BEEF-vdW on rescaled rev-vdW-DF2 geometries run on Ti substituting for one Co atom at a depth of 4.3 Å in Co/Si-terminated CoSi(100) (remark: the same calculation in rev-vdW-DF2 missed its lab check on pure metals; the clean slab may be magnetic) finished: substitution energy (Ti taken from solid Ti, Co returned to ferromagnetic solid Co) = 1.42 eV
B3LYP-D4/C-PCM with no outer waters run on [Pb(NH3)(H2O)5]2+ (solvent: water), distorted pentagonal pyramidal, singlet finished: O-H bond length of the most positive H = 0.971 Å, zero-point energy = 406.4 kJ/mol, coordination number of Pb = 6
r2SCAN+rVV10 run on ZrCl4 adsorbed on amorphous HfO2 with 6.7 F per nm², coverage 0.84 per nm², intact (remark: one small patch, and a learned potential made the glass; the surface is metastable, as it has a lower form; a bond of the surface opens) finished: net Bader charge on the adsorbate = 0.03 e, vacuum level shift on adsorption = 0.37 eV
LAK on r2SCAN geometries run on SiGe (space group F-43m) doped with 2.2×10²⁰ cm⁻³ Sb occupying 0.926% of the Ge sublattice, ordered-alloy model without spin-orbit coupling, periodic arrangement of neutral dopant atoms, undoped bulk r2SCAN cell dimensions (remark: the same calculation in HSE06 missed its lab check) finished: optical effective mass (undoped host with as many electrons in rigid bands) = 0.319 m_e, unscreened plasma energy (undoped host with as many electrons in rigid bands) = 0.968 eV
a collision-limit estimate on CCSD(T)//PBE0-D3(BJ) with Lindemann falloff run on the gas-phase reaction Al(C2H5)F2 → Al(CH2)F2 + CH3 (remark: not checked against measurements) finished: log10 of an upper bound on the rate constant in s⁻¹ (300 °C, in 100 Pa of N2) = -12.7
scalar-relativistic CCSD(T) run on isolated Cr⁰–Ni⁰ atom pair, lowest-energy electronic solution found, vs. two non-interacting atoms (remark: not checked against measurements) finished: interaction energy (0.25 Å apart) = 7347.6 eV, interaction energy (0.3 Å apart) = 4726.6 eV, interaction energy (0.35 Å apart) = 3212.3 eV, interaction energy (0.4 Å apart) = 2282.5 eV, interaction energy (0.45 Å apart) = 1605.2 eV, interaction energy (0.5 Å apart) = 1118.1 eV
r²SCAN run on wurtzite Ga0.75Sc0.25N with 12.5% Lu on the cation sublattice, fully relaxed, single Ga30Sc12Lu6N48 SQS (remark: the same calculation in r2SCAN+rVV10 missed its lab check) finished: optical permittivity perpendicular to c = 5.79, optical permittivity along c = 5.99
PW6B95-D3(BJ)//ωB97X-D3(BJ) run on gas-phase silylation Ir(EtCp)(chd) + SiH4 → Ir(SiH3)(chd) + EtCpH, EtCpH: 1-ethylcyclopentadiene, chd: 1,3-cyclohexadiene (remark: not checked against measurements; the saddle lies below the separated products; part of the path wasn't followed, so the barrier may be higher) finished: activation enthalpy at 298 K (from separated reactants, singlet path) = 108.2 kJ/mol